formula; symmetry; case; measured; method; remark; result
Ba3Ta6Si4O26; #189; -; -; HSE; -; formation enthalpy -3.09 eV atom⁻¹
ordered Sc0.25Al0.75N; #38; temperature: 300, grain: 20, mass of: Sc, mass: 69.7; -; Boltzmann equation in r2SCAN, with Sc's mass set to 69.7; -; "coherence fraction κ_C/(κ_P + κ_C) at room temperature from r2SCAN BTE calculations with one element's mass modified 0.00 %; Γ_4ph/Γ_total of heat-carrying phonons at room temperature (r2SCAN, BTE, mass of one element changed) 2.0 %; mean free path Λ_50 at which the normalized cumulative κ_lat reaches 0.5 (r²SCAN BTE, one element's mass modified, T = 300 K) 97.0 nm; lattice thermal conductivity along the a axis at room temperature from the Boltzmann transport equation in r2SCAN with the atomic mass of one element changed 106.39 W/(m·K); κ_L along b at room temperature (r2SCAN, phonon BTE, modified mass for one element) 61.66 W/(m·K); κ_L along c at room temperature (r2SCAN BTE, mass of one atomic species changed) 62.53 W/(m·K)"
hexagonal GaN; -; -; -; r²SCAN; -; electron–phonon contribution to dE_g/dT near 300 K (r2SCAN phonons, no thermal expansion) -0.292 meV/K
wurtz-kesterite Ag2ZnSiS4; -; -; density 4.366 g/cm³ (monoclinic, calculated from X-ray cell); r2SCAN+rVV10; -; "mass density 4.42 g/cm^3; formation energy with respect to competing phases -12 meV atom⁻¹; atomisation energy per atom 3.75 eV atom⁻¹"
ordered Sb2Te1.5S1.5; #26; -; -; r2SCAN with independent particles and HSE06's gap; -; "polarization anisotropy of the absorption onset 0.20 eV; ε_∞ (IPA) 21.76; theoretical maximum solar cell efficiency for a film 500 nm thick 18.9 %; optical absorption coefficient α at 589 nm 45.29 per μm"
double perovskite Ba2InNbO6; -; -; -; r2SCANh; -; "computed E_g^dir 4.99 eV; computed E_g (with SOC) 4.94 eV; mass density 6.76 g/cm^3; formation energy with respect to competing phases -65 meV atom⁻¹"
orthorhombic perovskite CaZrS3; -; -; -; r2SCAN+rVV10; -; computed E_g^dir 1.53 eV
HfZnAl; #74; -; -; GGA-PBEsol; -; computed band-gap energy 0.00 eV
BiSc3Te2; #63; spin-orbit: if heavy; -; the Boltzmann equation for a metal (on r2SCAN's electron-phonon coupling, with PBEsol's spin-orbit correction); -; "phonon-limited electrical resistivity at room temperature (r2SCAN, including any spin-orbit correction) 31.39 μΩ cm; phonon-limited resistivity at room temperature along the most conductive direction (r2SCAN, with any spin-orbit correction) 22.43 μΩ cm; resistivity anisotropy ρ_max/ρ_min (r2SCAN, with any spin-orbit correction) 1.76; r2SCAN electron mean free path at room temperature, including any spin-orbit correction 7.5 nm; τ_Drude(300 K) 17.1 fs; electrical resistivity of a square nanowire 8 nm wide at room temperature (r2SCAN, with any SOC correction) 39.0 μΩ cm"
Y3VO6(101) surface; #73; -; -; r²SCAN; may be polar; E_surf 1.24 J m⁻²
YTa3O9; #11; -; -; MS2; -; formation enthalpy -3.09 eV atom⁻¹
Ba2BiNbO6(10-11) surface; #148; -; -; r2SCAN+rVV10; -; E_surf 0.81 J m⁻²
RhPd2Be3(110) surface; #123; -; -; r²SCAN; -; E_vac − E_F 4.79 eV
La4CO3; #65; -; -; r²SCAN; -; formation enthalpy -2.40 eV atom⁻¹
MnCoAl2; P4/mmm; -; -; r²SCAN; -; "mass density 5.62 g/cm^3; formation energy with respect to competing phases 20 meV atom⁻¹; atomisation energy per atom 4.20 eV atom⁻¹; density of states at the Fermi energy 0.33 per eV per atom"
MgO; Fm-3m; -; -; derived from the Bethe-Salpeter equation (on r2SCAN's bands, from G0W0's gap), with any spin-orbit correction; -; E_opt (lowest bright exciton, with any SOC correction) 7.67 eV